Simulation summary

| compound | system | method | Si-O distance (bond to the leaving group) [Å] | magnitude of the imaginary frequency [cm-1] |
|---|---|---|---|---|
| third TS in the Si-O bond-breaking reaction between HF$_{2}$⁻(aq) and the SiO$_{2}$ model cluster SiF$_{3}$-OSiH$_{3}$ | 2 further explicit waters, etchant at 1 mol/L, associative path; at this point: 2 H transfers | B3LYP-D4/C-PCM | 1.738 | 229 |